First-principles data

1. monoclinic Ba₂Pt₃ (space group No. 15): HSE electronic DOS in a window of about ±0.4 eV centered on the Fermi energy 0.259 states/eV per atom